Calculated properties

We ran RPA@r²SCAN on TaTiV2Si2 (space group P4mm, tetragonal) and found that its energy of mixing from TaVSi and TiVSi in the P4/nmm structure is -14.12 meV/atom.

When TaTi3V4Si4 (space group I4mm, tetragonal) is calculated with DFT-r2SCAN (remark: doubtful), the energy of mixing from TaVSi and TiVSi in the P4/nmm structure is -16.79 meV/atom.

When Ta3TiV4Si4 (space group I4mm, tetragonal) is calculated with MS1 (remark: doubtful: it includes the strain energy of another functional's geometry), the energy of mixing from TaVSi and TiVSi in the P4/nmm structure is -13.49 meV/atom.